Computed values

r²SCAN run on RbSO4F (#2) finished: lattice parameter a = 5.502 Å, cell parameter along the b axis = 5.556 Å, unit cell dimension c = 7.538 Å
r2SCAN+D3(BJ) run on WNbS3Se (#1) finished: lattice parameter a = 3.289 Å, cell parameter along the b axis = 5.701 Å, unit cell dimension c = 6.420 Å, density = 6.519 g/cm3, ⟨dNN⟩ = 2.435 Å, average distance between W and its 6 nearest neighbours = 2.456 Å
r²SCAN run on La2SeS (#123) finished: lattice parameter a = 4.245 Å, unit cell dimension c = 6.004 Å
r²SCAN run on Nb3TaAs2P2 (#5), Pb substituting for As (site 2 of 2), on 1 of 8 sublattice sites finished: lattice parameter a = 4.835 Å, cell parameter along the b axis = 11.66 Å, unit cell dimension c = 4.832 Å, average nearest-neighbor distance at the 6-coordinate dopant site = 2.744 Å, atomic volume change ΔΩ/Ω0 = 1.825 %
HSE06 run on MgTi2O5 (magnesium dititanate) (#15), vanadium substituting for Ti, on 1 of 12 sublattice sites finished: lattice parameter a = 9.959 Å, cell parameter along the b axis = 5.125 Å, unit cell dimension c = 6.983 Å, average nearest-neighbor distance at the 5-coordinate dopant site = 1.904 Å, atomic volume change ΔΩ/Ω0 = -0.224 %
r²SCAN run on Ru2Ca2O7 (#74) finished: lattice parameter a = 7.151 Å, cell parameter along the b axis = 10.09 Å, unit cell dimension c = 7.352 Å
r²SCAN run on Au6ZrMg (#12), Hf substituting for Zr, on 1 of 4 sublattice sites finished: lattice parameter a = 9.138 Å, cell parameter along the b axis = 4.197 Å, unit cell dimension c = 8.332 Å, average nearest-neighbor distance at the 12-coordinate dopant site = 2.922 Å, atomic volume change ΔΩ/Ω0 = -0.210 %
r²SCAN run on Sr4N2HBr (#166) finished: lattice parameter a = 3.874 Å, unit cell dimension c = 40.89 Å